{"compound": "Al8SiCN4S2", "space_group": "Amm2", "system": "uniaxial [100] strain of -4.5%, laterally clamped", "method": "r²SCAN", "mean nearest-neighbour distance [angstrom]": 1.981, "d_min(Si–first shell) [angstrom]": 2.254, "d_max from Si to its first coordination shell [angstrom]": 2.258}
{"compound": "ordered PbHf0.5Zr0.5O3", "space_group": "P4/mmm", "system": "fixed Pb2HfTiO6 cell", "method": "GW (G₀W₀@r²SCAN)", "theoretical minimum direct energy gap [eV]": 3.067}
{"compound": "Fe6AlSnC2", "space_group": "Fm-3m", "method": "GGA-PBEsol", "lowest ω_opt(Γ) (< 0 if imaginary) [1/cm]": 106.9}
{"compound": "Mn5In2Al intermetallic", "space_group": "I4/mmm", "method": "MACE-MPA-0 (machine-learned potential)", "remark": "doubtful: it relaxed to a cell whose proportions differ from the given one's by over 8%", "volume [Å^3/atom]": 15.0}